- trigonal CsHf<sub>2</sub>N<sub>3</sub> (P-3m1, no. 164): DFT (r2SCAN) fractional area of the dominant set of symmetry-equivalent faces on the Wulff polyhedron 65 %, degree of elongation of the equilibrium particle shape 1, Wadell sphericity of the Wulff polyhedron 0.57
- tetragonal Pa<sub>2</sub>C<sub>2</sub>BrCl (P4mm, no. 99), face: (2 1 3): DFT (r2SCAN) fractional area of the dominant set of symmetry-equivalent faces on the Wulff polyhedron 83 %, degree of flatness of the equilibrium particle shape 12.46, degree of elongation of the equilibrium particle shape 1, relative area of the {213} form in the equilibrium morphology 1 %